Calculated properties

At the r²SCAN level, BaSi4O9 (space group C2) shows a mean distance from the Ba site to its 7 nearest neighbours of 2.699 Å.